Simulation summary

We ran HSE06 hybrid DFT on In_Hf point defect close to the interface of amorphous HfO$_2$ on amorphous In$_2$O$_3$ (at a depth of 2.2 Å in amorphous HfO$_2$ from interface 1, 6-fold coordinated by O) (remark: one site in one model; a metastable level; this method missed its lab check) and found that its (0/-1) charge transition level above the a-In$_2$O$_3$ VBM is 1.08 eV, its CTL (0/-1) depth below the a-In$_2$O$_3$ CBM is 0.96 eV, its (0/-1) charge transition level above the a-HfO$_2$ VBM is 1.36 eV and its CTL (0/-1) depth below the a-HfO$_2$ CBM is 4.19 eV.